Calculated properties

A H interstitial in K3InAs2 in Ibam was studied in the study of a defect (r²SCAN+rVV10, against HSE06's band edges), where its ΔE_f of the defect at midgap under optimal growth conditions for its formation equals 0.87 eV.

Within the study of a defect (r²SCAN, against HSE06's band edges), an Al substitutional on Ge in pyrite-type GeN2 in Pa-3 is found to have a ΔE_f of the defect at midgap under optimal growth conditions for its formation of -0.92 eV.